MgAl2O4 (space group Cmcm), +1% uniaxial strain along [001]
functional: r2SCAN+D3(BJ)-ATM
static k value: 13.7
experimental value: unstrained MgAl2O4 (spinel, Fd-3m): static permittivity = 8.6

RuNi3Al4 (space group Im-3m)
functional: PET-OMat-S (machine-learned potential)
bulk modulus B0: 171 GPa

orthorhombic ordered Mg0.4Zn0.6Te (space group Imm2)
functional: PET-OMAD-S (machine-learned potential)
atomic volume: 30.0 Å³/atom

orthorhombic Ni-Sn compound Ni5Sn (space group Cmmm)
functional: GGA-PBEsol
remark: without LO-TO splitting
maximum zone-center phonon frequency (no LO-TO splitting): 271 cm⁻¹

tetragonal ScCoRhSi2 (scandium cobalt rhodium silicide) (space group I-4m2)
functional: r2SCAN meta-GGA
remark: without LO-TO splitting
maximum zone-center phonon frequency (no LO-TO splitting): 501 cm⁻¹

TiAg2 (space group Cmcm)
functional: PBEsol+SOC
remark: not the ground state
density of states within about 0.2 eV of the Fermi energy: 0.522 states/eV per atom
largest on-site spin moment: 0.495 μ_B
magnitude of the largest atomic orbital magnetic moment: 0.004 μ_B

rhombohedral MgTl2Se4 (magnesium thallium selenide) (space group R-3m), at the lattice parameters of MgIn2Se4
functional: M06-SX
calculated direct band gap: 1.037 eV

monoclinic lutetium tantalate (LuTaO4) (space group C2/m)
functional: revPBE0
calculated energy gap: 6.27 eV

Ag5AuZn4 (space group C2)
functional: DFT-LDA
remark: doubtful: it includes the strain energy of another functional's geometry
formation energy referenced to the Immm phases of Au3Zn2 and Ag3Zn2: -7.431 meV atom⁻¹

rhombohedral Mg-Sc-Cu compound Mg2Sc2Cu3 (space group R-3m)
functional: r2SCAN meta-GGA
basal-plane ρe-ph at 300 K: 34.08 uOhm cm
ρc (phonon-limited, 300 K): 23.13 uOhm cm
λ: 0.347
300 K electron mean free path: 6.091 nm

cubic Ta-Ti-Fe compound TaTiFe4 (space group F-43m)
functional: AM05+SOC
calculated energy gap: 0.00 eV

tetragonal Lu-Ru-In compound LuRuIn5 (space group P4/mmm), at the lattice parameters of LaRuIn5
functional: LDA+SOC
density of states within about 0.2 eV of the Fermi energy: 0.464 states/eV per atom

hexagonal ScC2 (scandium carbide) (space group P6/mmm)
functional: DFT-LDA
density of states within about 0.2 eV of the Fermi energy: 0.340 states/eV per atom
mean Fermi velocity ⟨vF⟩: 6.450 10⁵ m/s

orthorhombic Ag2GaAlO4 (silver gallium aluminum oxide) (space group Pnnm)
functional: PET-OMAD-S (machine-learned potential)
remark: without LO-TO splitting
maximum zone-center phonon frequency (no LO-TO splitting): 708 cm⁻¹

Ca4Zr3O10 (space group I4/mmm)
functional: vdW-DF-C09
atomic volume: 13.9 Å³/atom

orthorhombic La4CdNiO4 (lanthanum cadmium nickel oxide) (space group Cmmm)
functional: r2SCAN+rVV10
remark: doubtful: the cell and its end members may not have kept one structure
formation energy referenced to the I4/mmm phases of La2CdO2 and La2NiO2: 17.27 meV atom⁻¹

CaGaInS4 (space group P4/nbm)
functional: r2SCAN+rVV10
effective mass of electrons: 0.41 m_e

rhombohedral graphite (carbon) (space group R-3m), under 3 GPa
functional: optPBE-vdW
calculated energy gap: 0.00 eV
experimental value: C (phase not stated) at ambient pressure: band gap = 5.2 eV

CoGe2 (space group Cmce), +3% biaxial strain in the (100) plane
functional: HSE06 hybrid DFT
wavenumber of the lowest-lying optical phonon at the Brillouin zone centre (negative if imaginary): 109.1 cm⁻¹

orthorhombic Ta-Pt compound TaPt2 (space group Cmcm), applied [001]–[100] shear of +3%
functional: r2SCAN meta-GGA
average nearest-neighbor distance ⟨dNN⟩: 2.712 Å
shortest center-to-vertex distance in the Pt coordination polyhedron: 2.712 Å
maximum distance from Pt to its first-shell neighbors: 3.191 Å

BaPdInGa (space group R3m)
functional: GGA-PBEsol
remark: without LO-TO splitting
maximum zone-center phonon frequency (no LO-TO splitting): 176 cm⁻¹

monoclinic Ca5NbO6 (calcium niobium oxide) (space group C2/m), under uniaxial strain of +2.4% in the [100] direction
functional: optB86b-vdW
density of states within about 0.4 eV of the Fermi energy: 0.488 states/eV per atom

tetragonal Fe-Pd-Pt compound FePdPt2 (space group P4/mmm)
functional: LDA+SOC
calculated energy gap: 0.00 eV

rocksalt scandium arsenide (space group Fm-3m)
functional: PET-OMAD-S (machine-learned potential)
Voigt-Reuss-Hill Poisson ratio ν_VRH: 0.263
polycrystalline longitudinal sound velocity: 5.583 km s⁻¹
S-wave velocity of the polycrystalline material: 3.165 km s⁻¹
Debye temperature from elastic wave velocities: 387.2 K

tetragonal PbMg2SiP4 (space group I-4)
functional: GGA-PBEsol
elastic constant C13: 52.69 GPa
elastic constant C33: 76.50 GPa
elastic constant C44: 37.93 GPa
Voigt-Reuss-Hill Poisson ratio ν_VRH: 0.315
polycrystalline longitudinal sound velocity: 5.207 km s⁻¹
S-wave velocity of the polycrystalline material: 2.706 km s⁻¹

Cd2Zn3Se4Te (space group R3m)
functional: SevenNet-0 (machine-learned potential)
Hill-averaged shear modulus GH: 15.95 GPa
isotropic Young's modulus in the Voigt–Reuss–Hill (VRH) scheme: 43.11 GPa
elastic constant C11: 69.97 GPa
elastic constant C12: 35.58 GPa
elastic constant C13: 33.86 GPa
elastic constant C33: 89.25 GPa

tetragonal Ta-Pd compound TaPd (space group P4/nmm), under uniaxial strain of +1.6% in the [100] direction
functional: HSE06 hybrid DFT
calculated energy gap: 0.00 eV

CaRhMnSi2 (space group I-4m2)
functional: GGA-PBEsol
wavenumber of the lowest-lying optical phonon at the Brillouin zone centre (negative if imaginary): 175.9 cm⁻¹

CaRu2Ge2 (space group I4/mmm)
functional: HSE06 hybrid DFT
remark: without LO-TO splitting
maximum zone-center phonon frequency (no LO-TO splitting): 297 cm⁻¹

MnBeZn2O4 (space group I-42m), -1.6% uniaxial strain along [110]
functional: HSE06 hybrid DFT
mean lateral strain ε_lat: 0.593 %

orthorhombic InB4N5 (space group Imm2), under 3 GPa
functional: HSE06 hybrid DFT
calculated direct band gap: 3.551 eV

tetragonal CaCs2H2F2 (space group I4/mmm), under 4 GPa
functional: BEEF-vdW
atomic volume: 21.1 Å³/atom